Calculated properties

1. H diffusion along the Σ11 (113)[1-10] symmetric tilt grain boundary in bcc Mo: RPBE (remark: the same calculation in r2SCAN missed its lab check) segregation energy referenced to the solute's lowest-energy site in bulk Mo (negative values favor segregation) -0.86 eV
2. chlorine diffusion along the CSL heterointerface of Mo(110) and Ru(0001), near-coincidence match 15:16, rotated through 24.7°, Ru layer strained in plane by 3% and 0.9%: r²SCAN (remark: this method missed its lab check; an idealized interface) segregation energy referenced to the solute's lowest-energy site in bulk Mo (negative values favor segregation) -1.38 eV